Calculations on Ru replacing Fe (Ru$_{\mathrm{Fe}}$) in hexagonal FeNi$_{3}$ [P6$_{3}$/mmc, No. 194] (sublattice concentration 1/6) with HSE12 yield a density of states within about 0.4 eV of the Fermi level of 0.123 states/eV per atom, a spin polarisation near the Fermi level of 42.09 %, a net spin moment of the cell of 34.01 μB and a largest spin moment on one atom of 3.545 μB.
Calculations on a neutral Mg-on-Zn antisite (Mg$_{\mathrm{Zn}}$) in orthorhombic Zn$_{2}$AuMg$_{5}$ [Fmmm, No. 69] (32 atoms per supercell) with r²SCAN yield a density of states within about 0.4 eV of the Fermi level of 0.302 states/eV per atom.
Calculations on Y replacing Ta (Y$_{\mathrm{Ta}}$) (site 3 of 3) in hexagonal TaSe$_{2}$ (tantalum diselenide) [P$\bar{6}$m2, No. 187] (x_Y = 6.25%) with WC (remark: doubtful: the cells may differ in a second way, such as a distortion that only some of them made, so their differences needn't come from the stated change) yield a density of states within about 0.4 eV of the Fermi level of 0.604 states/eV per atom.
Calculations on tetragonal In$_{3}$TiSc$_{12}$ [P4/mmm, No. 123] with PBEsol yield a density of states within about 0.4 eV of the Fermi level of 1.399 states/eV per atom.
With r²SCAN, we obtain for monoclinic In$_{2}$Fe$_{8}$ZrHf$_{5}$ [C2/m, No. 12] a density of states within about 0.4 eV of the Fermi level of 0.875 states/eV per atom and an energy of mixing from Hf3Fe4In and Zr3Fe4In in the R-3m structure of 5.725 meV/atom.
With r²SCAN, we obtain for a neutral Al self-interstitial (Al$_{\mathrm{i}}$) in orthorhombic AlIn$_{2}$Sb$_{3}$ [Pmmn, No. 59] (24 atoms per supercell) a density of states within about 0.4 eV of the Fermi level of 0.347 states/eV per atom.
Calculations on Cu substituting for Pd in Ca5Pd2Ge [Fmmm] (1 in 8) with N12 yield a density of states within about 0.4 eV of the Fermi level of 0.569 states/eV per atom.
With HSE06+D3(BJ), we obtain for ZrTi3Te12 [Cm] a density of states within about 0.4 eV of the Fermi level of 0.239 states/eV per atom.
With HSE06, we obtain for hexagonal AgLa$_{2}$Si$_{3}$ [P$\bar{6}$m2, No. 187] a density of states within about 0.4 eV of the Fermi level of 0.401 states/eV per atom.
With r2SCAN+rVV10, we obtain for trigonal In$_{3}$IrCa$_{3}$Ge$_{2}$ [P31m, No. 157] a density of states within about 0.4 eV of the Fermi level of 0.488 states/eV per atom.
Calculations on Ir replacing Si (Ir$_{\mathrm{Si}}$) in fluorite-type cobalt disilicide [Fm$\bar{3}$m, No. 225] (sublattice concentration 1/32) with r²SCAN yield a density of states within about 0.4 eV of the Fermi level of 0.340 states/eV per atom.
With PBEsol, we obtain for Y replacing La (Y$_{\mathrm{La}}$) in tetragonal Pd$_{3}$La$_{2}$Ca [P4/mmm, No. 123] (sublattice concentration 1/8) a density of states within about 0.4 eV of the Fermi level of 0.629 states/eV per atom.
With HSE06, we obtain for orthorhombic Au$_{3}$Y [Pmmn, No. 59] a density of states within about 0.4 eV of the Fermi level of 0.314 states/eV per atom, a shear modulus (Hill average) of 31.35 GPa, a Young's modulus (Hill average) of 85.79 GPa, a Poisson's ratio (Hill average) of 0.368, a longitudinal speed of sound in a polycrystal of 3.250 km/s and a transverse speed of sound in a polycrystal of 1.485 km/s.
With SOGGA, we obtain for Sc replacing Hf (Sc$_{\mathrm{Hf}}$) in rhombohedral FeV$_{3}$Hf$_{2}$ [R$\bar{3}$m, No. 166] (sublattice concentration 1/8) a density of states within about 0.4 eV of the Fermi level of 1.098 states/eV per atom.
Calculations on a neutral Pt vacancy (V$_{\mathrm{Pt}}$) in orthorhombic PtIrSc$_{2}$ [Cmmm, No. 65] (32 atoms per supercell) with r²SCAN yield a density of states within about 0.4 eV of the Fermi level of 0.433 states/eV per atom.
Calculations on Ti5Nb5Mo2 [C2/m] with TASK yield a density of states within about 0.4 eV of the Fermi level of 1.257 states/eV per atom.